compound & space group & system & method & remark & result \\
\hline
Mn3Sb2 & #166 & (10-11) slab, 13.4 Å thick layer & PBEsol & doubtful & mean NN distance 2.539 Å; vertical distance between the film's topmost and bottommost nuclei 12.60 Å; minimum distance between any two atoms 2.425 Å \\
RbLiSnCl6 & #149 & (11-20) slab, 13.0 Å thick layer & HSE06 & - & mean NN distance 2.474 Å; vertical distance between the film's topmost and bottommost nuclei 12.93 Å; minimum distance between any two atoms 2.165 Å \\
MoPd2 & #63 & (100) slab, 4.1 Å thick layer & r2SCAN & - & mean NN distance 2.725 Å; vertical distance between the film's topmost and bottommost nuclei 2.863 Å; minimum distance between any two atoms 2.725 Å \\
RuRhCoAl3 & #156 & (11-20) slab, 4.1 Å thick layer & r2SCAN & - & mean NN distance 2.517 Å; vertical distance between the film's topmost and bottommost nuclei 2.740 Å; minimum distance between any two atoms 2.515 Å \\
HfZrVN3 & #44 & (010) slab, 4.4 Å thick layer & r2SCAN & - & mean NN distance 2.128 Å; vertical distance between the film's topmost and bottommost nuclei 2.571 Å; minimum distance between any two atoms 2.079 Å \\
NbCoTe2 & #156 & 2D form, 3-layer-thick film & r2SCAN+D3(BJ) & - & mean NN distance 2.495 Å; vertical distance between the top and bottom atoms 17.40 Å; average layer spacing d_avg 6.864 Å \\
Ga3NP2 & #44 & (010) slab, 16.4 Å thick layer & HSE06 & - & mean NN distance 2.098 Å; vertical distance between the film's topmost and bottommost nuclei 15.03 Å; minimum distance between any two atoms 1.932 Å \\
CaNi3Sb2 & #12 & (100) slab, 14.2 Å thick layer & r2SCAN & - & mean NN distance 2.526 Å; vertical distance between the film's topmost and bottommost nuclei 13.27 Å; minimum distance between any two atoms 2.345 Å \\
CrAl3 & - & (0001) film, about 9 Å thick, with Ga for the outermost Al & PBEsol & - & mean NN distance 2.641 Å; vertical distance between the top and bottom atoms 7.103 Å; minimum distance d_min from a substitution site to any atom in the rest of the slab 2.717 Å \\
Y3PdZn3Ge2 & #189 & (10-10) slab, 5.9 Å thick layer & r2SCAN & - & mean NN distance 2.725 Å; vertical distance between the film's topmost and bottommost nuclei 4.857 Å; minimum distance between any two atoms 2.634 Å \\
Ti3Ir2NiGa3 & #189 & (10-10) slab, 6.1 Å thick layer & r2SCAN & - & mean NN distance 2.529 Å; vertical distance between the film's topmost and bottommost nuclei 4.405 Å; minimum distance between any two atoms 2.407 Å \\
CuSbTe & #62 & (001) slab, 9.0 Å thick layer & PBEsol & - & mean NN distance 2.485 Å; vertical distance between the film's topmost and bottommost nuclei 7.843 Å; minimum distance between any two atoms 2.415 Å \\
CdHgS2 & #156 & (11-20) slab, 10.4 Å thick layer & PBEsol & - & mean NN distance 2.474 Å; vertical distance between the film's topmost and bottommost nuclei 8.588 Å; minimum distance between any two atoms 2.389 Å \\
Co3Pt & #139 & (100) slab, 5.4 Å thick layer & PBEsol & - & mean NN distance 2.496 Å; vertical distance between the film's topmost and bottommost nuclei 3.600 Å; minimum distance between any two atoms 2.427 Å \\
PbSn2SSe2 & #139 & (110) slab, 5.9 Å thick layer & PBEsol & - & mean NN distance 2.676 Å; vertical distance between the film's topmost and bottommost nuclei 2.867 Å; minimum distance between any two atoms 2.663 Å \\
Mn3Ir & Pm-3m & (111) surface, 6.2 Å film & PBEsol & doubtful & mean NN distance 2.498 Å; vertical distance between the film's topmost and bottommost nuclei 4.090 Å; minimum distance between any two atoms 2.494 Å \\
Al2Ge2O7 & #15 & (001) slab, 13.7 Å thick layer & r2SCAN & - & mean NN distance 1.742 Å; vertical distance between the film's topmost and bottommost nuclei 12.08 Å; minimum distance between any two atoms 1.699 Å \\
CuPtSb & #64 & (001) slab, 12.9 Å thick layer & r2SCAN & - & mean NN distance 2.596 Å; vertical distance between the film's topmost and bottommost nuclei 12.57 Å; minimum distance between any two atoms 2.531 Å \\
BaIn3Bi2 & #12 & (110) slab, 10.6 Å thick layer & PBEsol & - & mean NN distance 3.082 Å; vertical distance between the film's topmost and bottommost nuclei 9.916 Å; minimum distance between any two atoms 2.895 Å \\
MgTi2Pt2 & #127 & (100) slab, 3.8 Å thick layer & r2SCAN & - & mean NN distance 2.492 Å; vertical distance between the film's topmost and bottommost nuclei 2.229 Å; minimum distance between any two atoms 2.396 Å \\
YNi4As2 & P42/mnm & (001) surface, 5.6 Å film & r2SCAN & - & mean NN distance 2.385 Å; vertical distance between the film's topmost and bottommost nuclei 4.014 Å; minimum distance between any two atoms 2.273 Å \\
Ta2Ir2AlSb & #122 & (110) slab, 6.4 Å thick layer & r2SCAN & - & mean NN distance 2.559 Å; vertical distance between the film's topmost and bottommost nuclei 4.858 Å; minimum distance between any two atoms 2.504 Å \\
Ti5RhCo4 & #123 & (101) slab, 11.5 Å thick layer & PBEsol & - & mean NN distance 2.463 Å; vertical distance between the film's topmost and bottommost nuclei 10.79 Å; minimum distance between any two atoms 2.343 Å \\
cubic Li2S & - & (110) slab, 4.0 Å thick layer & r2SCAN & doubtful & mean NN distance 2.360 Å; minimum distance between any two atoms 2.360 Å \\
La4N2O & #166 & (11-20) slab, 9.1 Å thick layer & r2SCAN & - & mean NN distance 2.386 Å; vertical distance between the film's topmost and bottommost nuclei 7.655 Å; minimum distance between any two atoms 2.205 Å \\
Ba2YS3 & - & slab model of the (010) surface, roughly 13 angstroms thick, using the ordered phase's crystallographic axes, outermost sulfur atoms replaced by tellurium & PBEsol & - & mean NN distance 2.845 Å; vertical distance between the top and bottom atoms 11.77 Å; minimum distance d_min from a substitution site to any atom in the rest of the slab 2.875 Å \\
SrIrCoSi2 & #119 & (100) slab, 6.0 Å thick layer & r2SCAN & - & mean NN distance 2.461 Å; vertical distance between the film's topmost and bottommost nuclei 4.702 Å; minimum distance between any two atoms 2.213 Å \\
Sc6SeS5 & C2/m & (010) surface, 11.0 Å film & r2SCAN & - & mean NN distance 2.520 Å; vertical distance between the film's topmost and bottommost nuclei 9.442 Å; minimum distance between any two atoms 2.421 Å \\
YZnSn2 & - & slab model of the (100) surface, roughly 9 Å in thickness, outermost Sn sites occupied by In & PBEsol & - & mean NN distance 2.947 Å; vertical distance between the top and bottom atoms 7.080 Å; minimum distance d_min from a substitution site to any atom in the rest of the slab 2.991 Å \\
BaRh2In5 & - & (010) film, about 8 Å thick (on the ordered crystal's own axes), with Mg for the outermost In & PBEsol & - & mean NN distance 2.739 Å; vertical distance between the top and bottom atoms 6.673 Å; minimum distance d_min from a substitution site to any atom in the rest of the slab 2.634 Å \\
CaMg2Cu2 & #139 & (100) slab, 6.2 Å thick layer & r2SCAN & - & mean NN distance 2.626 Å; vertical distance between the film's topmost and bottommost nuclei 4.345 Å; minimum distance between any two atoms 2.351 Å \\
Cu6InSn & #187 & (11-20) slab, 5.4 Å thick layer & r2SCAN & - & mean NN distance 2.453 Å; vertical distance between the film's topmost and bottommost nuclei 4.167 Å; minimum distance between any two atoms 2.404 Å \\